At the RPBE on r²SCAN+rVV10 geometries level, a wurtzite AlN(0001) thin-film capacitor with its top and bottom Ir(001) electrodes shorted together (ferroelectric: 8 cation layers, single domain, electrodes: FCC Ir strained to the ferroelectric, interfaces: abrupt) (remark: the same calculation in r2SCAN+rVV10 missed its lab check; includes any change in the interface's bonding) shows a switching-induced shift of the electron injection barrier (P away from minus toward the electrode) of -0.51 eV.
At the RPBE on r²SCAN+rVV10 geometries level, a slab of hexagonal wurtzite Al₀.₆₇Sc₀.₃₃N(0001) in contact on both sides with the (0001) surface of short-circuited ruthenium electrodes (8 cation layers thick, ordered alloy with zigzag minority-cation chains, hcp Ru strained to match the film, single domain, abrupt interfaces) (remark: the same calculation in r2SCAN+rVV10 missed its lab check; includes any change in the interface's bonding) shows a switching-induced shift of the electron injection barrier (P away from minus toward the electrode) of -0.29 eV.
At the RPBE on r²SCAN+rVV10 geometries level, a short-circuited SrRuO₃/BaTiO₃/SrRuO₃ (001) capacitor with a tetragonal P4mm film and SrO-terminated electrodes (ferroelectric thickness 17 cation layers, TiO₂ terminal planes, -3% strain along both in-plane axes, cubic perovskite SrRuO₃ contacts strained to match the film, ideally abrupt interfaces, one domain) (remark: the same calculation in r2SCAN+rVV10 missed its lab check; sensitive to spin; carriers spilled into the film in r2SCAN+rVV10, so barriers and fields reflect a pinned band edge, not the interface; includes any change in the interface's bonding) shows a switching-induced shift of the electron injection barrier (P away from minus toward the electrode) of 1.33 eV.
At the LDA on r²SCAN+rVV10 geometries level, the CoSi₂(001)/Pca2_1-Hf₀.₅Zr₀.₅O₂(001)/CoSi₂(001) junction in short circuit with Si termination of both electrodes (8 cation planes thick, ordered alloy, fluorite-type CoSi2 strained to fit the film, abrupt single-domain model, polarization counted from cubic fluorite, with 1 O removed for each outermost cation at its top interface, at the bottom electrode) (remark: the same calculation in r2SCAN+rVV10 missed its lab check; the electrode is strained by up to 5.1%; includes any change in the interface's bonding) shows a switching-induced shift of the electron injection barrier (P away from minus toward the electrode) of -0.21 eV.
At the PBEsol with a finer k-mesh on r²SCAN+rVV10 geometries level, a shorted capacitor of wurtzite Al0.75Sc0.25N (0001) between Cu(111) electrodes (8 cation planes thick, ordered alloy with zigzag chains of the rarer cation, fcc Cu strained to fit the film, abrupt single-domain model) (remark: the same calculation in r2SCAN+rVV10 missed its lab check; includes any change in the interface's bonding) shows a switching-induced shift of the electron injection barrier (P away from minus toward the electrode) of -0.06 eV.
According to LDA on r²SCAN+rVV10 geometries, a shorted capacitor of wurtzite Al0.67Sc0.33N (0001) between Pt(111) electrodes (16 cation planes thick, ordered alloy with zigzag chains of the rarer cation, fcc Pt strained to fit the film, abrupt single-domain model) (remark: the same calculation in r2SCAN+rVV10 missed its lab check; includes any change in the interface's bonding) has a switching-induced shift of the electron injection barrier (P away from minus toward the electrode) of -0.29 eV.
At the PBEsol with a finer k-mesh on r²SCAN+rVV10 geometries level, the WN(0001)/w-Al₀.₆₇Sc₀.₃₃N(0001)/WN(0001) junction in short circuit with N termination of both electrodes (WN of NiAs structure type constrained to the film's in-plane cell, ordered alloy 8 cationic layers thick with minority cations along zigzag chains, one domain, sharp interfaces) (remark: the same calculation in r2SCAN+rVV10 missed its lab check; an electrode reconstructed; a band edge is near the Fermi level in r2SCAN+rVV10, so carriers may spill into the film; includes any change in the interface's bonding) shows a switching-induced shift of the electron injection barrier (P away from minus toward the electrode) of -0.36 eV.
According to r²SCAN+rVV10, the ZrB₂(0001)/w-Al₀.₆₇Sc₀.₃₃N(0001)/ZrB₂(0001) junction in short circuit with Zr termination of both electrodes (ZrB₂ of AlB₂ structure type constrained to the film's in-plane cell, ordered alloy 8 cationic layers thick with minority cations along zigzag chains, one domain, sharp interfaces) (remark: this method missed its lab check; carriers spilled into the film in r2SCAN+rVV10, so barriers and fields reflect a pinned band edge, not the interface; includes any change in the interface's bonding) has a switching-induced shift of the electron injection barrier (P away from minus toward the electrode) of -1.54 eV, a thick-film-scaled change in the interfacial barrier EC − EF on ferroelectric switching (P away from minus toward the electrode) of -1.38 eV and an effective screening length λ_eff of -0.057 Å.
At the r²SCAN+rVV10 level, a short-circuited SrRuO₃/PbTiO₃/SrRuO₃ (001) capacitor with a tetragonal P4mm film and RuO₂-terminated electrodes (ferroelectric thickness 9 cation layers, PbO terminal planes, cubic perovskite SrRuO₃ contacts strained to match the film, ideally abrupt interfaces, one domain) (remark: this method missed its lab check; the film is so thin that its interfaces distort its middle; includes any change in the interface's bonding) shows a switching-induced shift of the electron injection barrier (P away from minus toward the electrode) of 0.61 eV, a thick-film-scaled change in the interfacial barrier EC − EF on ferroelectric switching (P away from minus toward the electrode) of 1.97 eV and an effective screening length λ_eff of 0.095 Å.
At the RPBE on r²SCAN+rVV10 geometries level, an IrAl(001)/KNbO₃(001)/IrAl(001) capacitor (P4mm film, Ir-terminated electrodes) under short-circuit boundary conditions (17 cation layers, KO-terminated, CsCl-type IrAl strained to match the film, abrupt interfaces, single domain) (remark: the same calculation in r2SCAN+rVV10 missed its lab check; the electrode is strained by up to 6.1%; sensitive to the k-mesh; carriers spilled into the film in r2SCAN+rVV10, so barriers and fields reflect a pinned band edge, not the interface; includes any change in the interface's bonding) shows a switching-induced shift of the electron injection barrier (P away from minus toward the electrode) of 0.72 eV.
According to RPBE on r²SCAN+rVV10 geometries, a shorted metal-ferroelectric-metal structure of Pca2_1 HfO₂(001) with Nb-terminated NbN(111) as top and bottom electrodes (8 cation layers, rock-salt NbN strained to match the film, abrupt interfaces, single domain, polarization referenced to cubic fluorite) (remark: the same calculation in r2SCAN+rVV10 missed its lab check; includes any change in the interface's bonding) has a switching-induced shift of the electron injection barrier (P away from minus toward the electrode) of -0.62 eV.
At the PBEsol with a finer k-mesh on r²SCAN+rVV10 geometries level, a T-phase (P4mm) PbZr₀.₅Ti₀.₅O₃ (001) layer between two grounded Pt (001) contacts (17 cation planes thick, ending in (Zr,Ti)O2, ordered alloy, fcc Pt strained to fit the film, abrupt single-domain model) (remark: the same calculation in r2SCAN+rVV10 missed its lab check; includes any change in the interface's bonding) shows a switching-induced shift of the electron injection barrier (P away from minus toward the electrode) of 0.43 eV.
At the RPBE on r²SCAN+rVV10 geometries level, FE Hf₀.₅Zr₀.₅O₂(111) (Pca2_1) between (111)-oriented platinum plates with no voltage across them (tFE = 6 cation layers, ordered alloy, Pt (FCC) strained to match the FE, single domain, abrupt metal/FE interfaces, P = 0 for cubic fluorite) (remark: the same calculation in r2SCAN+rVV10 missed its lab check; an electrode reconstructed; includes any change in the interface's bonding) shows a switching-induced shift of the electron injection barrier (P away from minus toward the electrode) of -0.01 eV.
According to PBEsol on r²SCAN+rVV10 geometries, a T-phase (P4mm) BaTiO₃ (001) layer between two grounded Pt (001) contacts (17 cation planes with TiO₂ outermost, ε_biaxial = -1%, Pt in the fcc structure strained to the film's in-plane cell, sharp-interface monodomain model) (remark: the same calculation in r2SCAN+rVV10 missed its lab check; sensitive to the k-mesh; carriers spilled into the film in r2SCAN+rVV10, so barriers and fields reflect a pinned band edge, not the interface; includes any change in the interface's bonding) has a switching-induced shift of the electron injection barrier (P away from minus toward the electrode) of 0.66 eV.
According to TASK on r²SCAN+rVV10 geometries, FE HfO₂(111) (Pca2_1) between (111)-oriented platinum plates with no voltage across them (sharp-interface monodomain model, 6 cation planes, fcc Pt strained to the film's in-plane cell, cubic fluorite reference for P) (remark: the same calculation in r2SCAN+rVV10 missed its lab check; an electrode reconstructed; includes any change in the interface's bonding) has a switching-induced shift of the electron injection barrier (P away from minus toward the electrode) of -0.12 eV.
According to RPBE on r²SCAN+rVV10 geometries, a slab of hexagonal wurtzite GaN(0001) in contact on both sides with the (0001) surface of short-circuited cobalt electrodes (8 cation planes thick, hcp Co strained to fit the film, abrupt single-domain model) (remark: the same calculation in r2SCAN+rVV10 missed its lab check; an electrode reconstructed; includes any change in the interface's bonding) has a switching-induced shift of the electron injection barrier (P away from minus toward the electrode) of -0.47 eV.
At the TASK on r²SCAN+rVV10 geometries level, a short-circuited W(110)/Hf₀.₅Zr₀.₅O₂(001)/W(110) capacitor with a polar Pca2_1 film (8 cation planes thick, ordered alloy, bcc W strained to fit the film, abrupt single-domain model, polarization counted from cubic fluorite, with 1/2 O removed for each outermost cation at its top interface, at the top electrode) (remark: the same calculation in r2SCAN+rVV10 missed its lab check; includes any change in the interface's bonding) shows a switching-induced shift of the electron injection barrier (P away from minus toward the electrode) of 0.62 eV.
According to LDA on r²SCAN+rVV10 geometries, a T-phase (P4mm) PbTiO₃ (001) layer between two grounded Pt (001) contacts (17 cation planes thick, ending in PbO, fcc Pt strained to fit the film, abrupt single-domain model, with Sr in place of all the outermost cations at its top interface, at the bottom electrode) (remark: the same calculation in r2SCAN+rVV10 missed its lab check; carriers spilled into the film in r2SCAN+rVV10, so barriers and fields reflect a pinned band edge, not the interface; includes any change in the interface's bonding) has a switching-induced shift of the electron injection barrier (P away from minus toward the electrode) of 0.26 eV.
According to spin-polarized r²SCAN+rVV10 on geometries relaxed without spin, a shorted capacitor of tetragonal (P4mm) PbTiO3 (001) between TiN(001) electrodes (17 cation planes thick, ending in PbO, rock-salt TiN strained to fit the film, abrupt single-domain model) (remark: the same calculation in r2SCAN+rVV10 missed its lab check; the electrode is strained by up to 8.1%; carriers spilled into the film in r2SCAN+rVV10, so barriers and fields reflect a pinned band edge, not the interface; includes any change in the interface's bonding) has a switching-induced shift of the electron injection barrier (P away from minus toward the electrode) of -0.06 eV.
At the PBEsol with a finer k-mesh on r²SCAN+rVV10 geometries level, a shorted capacitor of polar (Pca21) Hf0.5Zr0.5O2 (001) between N-ended WN(0001) electrodes (8 cation planes thick, ordered alloy, NiAs-type WN strained to fit the film, abrupt single-domain model, polarization counted from cubic fluorite) (remark: the same calculation in r2SCAN+rVV10 missed its lab check; the electrode is strained by up to 7.2%; the relaxation didn't fully converge; an electrode reconstructed; includes any change in the interface's bonding) shows a switching-induced shift of the electron injection barrier (P away from minus toward the electrode) of -1.32 eV.
At the TASK on r²SCAN+rVV10 geometries level, a short-circuited Ru(0001)/Hf₀.₅Zr₀.₅O₂(001)/Ru(0001) capacitor with a polar Pca2_1 film (8 cation layers, ordered alloy, hcp Ru strained to match the film, abrupt interfaces, single domain, polarization referenced to cubic fluorite) (remark: the same calculation in r2SCAN+rVV10 missed its lab check; the electrode is strained by up to 5.9%; includes any change in the interface's bonding) shows a switching-induced shift of the electron injection barrier (P away from minus toward the electrode) of -0.27 eV.
According to LDA on r²SCAN+rVV10 geometries, a short-circuited Mo(110)/Hf₀.₅Zr₀.₅O₂(001)/Mo(110) capacitor with a polar Pca2_1 film (8 cation planes thick, ordered alloy, bcc Mo strained to fit the film, abrupt single-domain model, polarization counted from cubic fluorite, with 1/2 H added for each outermost cation at its top interface, at the bottom electrode) (remark: the same calculation in r2SCAN+rVV10 missed its lab check; includes any change in the interface's bonding) has a switching-induced shift of the electron injection barrier (P away from minus toward the electrode) of 0.28 eV.
According to LDA on r²SCAN+rVV10 geometries, a capacitor at V = 0 (film: wurtzite Al₀.₆₇Sc₀.₃₃N (0001), both electrodes: TiN (111) with Ti termination) (8 cation planes thick, ordered alloy with zigzag chains of the rarer cation, at +1% biaxial strain, rock-salt TiN strained to fit the film, abrupt single-domain model) (remark: the same calculation in r2SCAN+rVV10 missed its lab check; includes any change in the interface's bonding) has a switching-induced shift of the electron injection barrier (P away from minus toward the electrode) of -0.91 eV.
According to RPBE on r²SCAN+rVV10 geometries, a short-circuited LaNiO₃/KNbO₃/LaNiO₃ (001) capacitor with a tetragonal P4mm film and LaO-terminated electrodes (ferroelectric thickness 17 cation layers, NbO₂ terminal planes, cubic perovskite LaNiO₃ contacts strained to match the film, ideally abrupt interfaces, one domain) (remark: the same calculation in r2SCAN+rVV10 missed its lab check; sensitive to the k-mesh; carriers spilled into the film in r2SCAN+rVV10, so barriers and fields reflect a pinned band edge, not the interface; rough, as the potential in the film isn't linear; includes any change in the interface's bonding) has a switching-induced shift of the electron injection barrier (P away from minus toward the electrode) of 0.04 eV.